Computed values

[r²SCAN] trigonal sodium scandium telluride NaScTe2 [P-3m1]: hole eff. mass (directional harmonic avg.) = 0.297 m0
[PET-OMat-S+D3(BJ) (machine-learned potential)] monoclinic gold aluminum sulfide AuAlS2 [P2/c]: lowest optical-branch frequency at the BZ center (negative for an imaginary mode) = 44.44 cm^-1
[r²SCAN] infinite-layer SrCuO2 [P4/mmm]: density of states within about 0.2 eV of the Fermi energy = 0.173 states/eV per atom, average v_F = 6.940 10⁵ m/s
[r²SCAN] rhombohedral lithium bismuth sulfide LiBiS2 [R-3m], ε_biax = +0.75% in the (0001) plane: a-axis lattice constant = 3.987 Å, unit cell dimension c = 18.82 Å, ρ = 5.383 g/cm^3, mean nearest-neighbour (NN) spacing = 2.765 Å, shortest S nearest-neighbour distance = 2.743 Å, first-shell S bond distance (max.) = 2.830 Å
[HSE] orthorhombic calcium tin oxide Ca2SnO4 [Pbam]: calculated E_gap = 4.50 eV [measured: band gap = 5.05 eV]
[PBEsol+SOC] tetragonal ScMnAsO [P4/nmm], ε_biax = +1% in the (001) plane: density of states within about 0.2 eV of the Fermi energy = 0.524 states/eV per atom, maximum local spin moment = 1.998 μB, largest orbital moment magnitude on any atom = 0.032 μB
[GGA-PBEsol] orthorhombic intermetallic WMo3 [Immm]: resistivity ρ at 300 K = 5.5 μΩ-cm
[r²SCAN] rhombohedral Mg2SSe [R-3m], ε_biax = -2% in the (0001) plane: V/N = 18.4 Å³ per atom
[r²SCAN] cubic intermetallic PdAg3 [Pm-3m]: average v_F = 9.818 10⁵ m/s, ħω_p (directional average) = 7.415 eV, mean ρ_0 × λ over crystal directions = 9.997 10⁻¹⁶ Ω m²
[HSEsol] monoclinic BaPbCdO2Br2 [Cm] (remark: without LO-TO splitting): highest-frequency Γ mode without LO–TO splitting = 521 cm^-1
[GGA-PBEsol] trigonal Li2Ta2SeS3 [P3m1]: static k value = 14.8
[r²SCAN] orthorhombic intermetallic La4RuZn [Cmmm]: ΔH_f = -0.11 eV atom⁻¹
[HLE17] monoclinic PbC2O4 [C2/c], lattice fixed to that of SnC2O4: calculated E_g^dir = 3.640 eV
[rigid-ion Morse (force field)] trigonal zinc oxide ZnO [P3m1]: lowest optical-branch frequency at the BZ center (negative for an imaginary mode) = 52.31 cm^-1
[GGA-PBEsol] chalcopyrite ZnGeAs2: ΔH_f = -0.13 eV atom⁻¹ [measured: formation enthalpy = -73.2 kJ/mol, or -0.19 eV/atom]
[SG4] AgGaSiSe4 [I-4]: calculated E_g^dir = 1.749 eV
[optPBE-vdW] rhombohedral HgZnSSe [R3m], -1.5% equibiaxial strain in (0001), other strain components zero (remark: without LO-TO splitting): highest-frequency Γ mode without LO–TO splitting = 283 cm^-1
[GGA-PBEsol] Ta2Si3C5 [P3m1], -2.25% uniaxial strain along [0001], other dimensions held (remark: without LO-TO splitting): highest-frequency Γ mode without LO–TO splitting = 835 cm^-1
[HSE12s] tetragonal intermetallic MgSn8 [I4/mmm], lattice fixed to that of MgIn8: calculated E_gap = 0.00 eV
[PBEsol+SOC] monoclinic barium calcium nitride BaCaN12 [Pm] (remark: doubtful: it includes the strain energy of another functional's geometry): ΔH_f = -0.26 eV atom⁻¹
[r²SCAN] tetragonal intermetallic TiRuPtAl [P4mm]: ρ = 10.65 g/cm^3, mean nearest-neighbour (NN) spacing = 2.641 Å, a-axis lattice constant = 3.144 Å, unit cell dimension c = 5.853 Å, average distance from the Pt site to its 14 nearest neighbors = 2.847 Å
[rev-vdW-DF2] rhombohedral Sn2Ge3SeTe4 [R3m], -2.4% equibiaxial strain in (11-20), other strain components zero: calculated E_g^dir = 0.399 eV
[MS-PBEl] orthorhombic intermetallic Zr2InAl [Cmmm]: V/N = 20.7 Å³ per atom
[HSE] hexagonal hafnium titanium sulfide Hf5TiS6 [P-62m] (remark: without LO-TO splitting): highest-frequency Γ mode without LO–TO splitting = 367 cm^-1
[r²SCAN] monoclinic potassium yttrium bismuth sulfide K2YBiS4 [P2/m], +1.5% [100] uniaxial strain: lowest optical-branch frequency at the BZ center (negative for an imaginary mode) = 53.48 cm^-1
[HSE] orthorhombic intermetallic Ta3Nb3Cd3Ag [Amm2]: V/N = 18.8 Å³ per atom
[r²SCAN] orthorhombic cesium gold zinc telluride CsAuZnTe2 [Cmme]: V/N = 35.1 Å³ per atom
[GGA-PBEsol] rhombohedral Mg3Zn2S3Se2 [R3m], under 3 GPa: V/N = 21.5 Å³ per atom
[r²SCAN] monoclinic potassium thallium indium bromide KTl2InBr4 [P2/m] (remark: doubtful): hole eff. mass (directional harmonic avg.) = 0.373 m0
[GGA-PBEsol] monoclinic tungsten aluminum silicide W3Al2Si4 [C2]: ΔH_f = -0.36 eV atom⁻¹
[optB88-vdW] Mo2N [P63/mmc]: density of states within about 0.2 eV of the Fermi energy = 0.867 states/eV per atom
[GGA-PBEsol] tetragonal intermetallic ZrTi2Ru3 [P4/mmm]: V/N = 15.0 Å³ per atom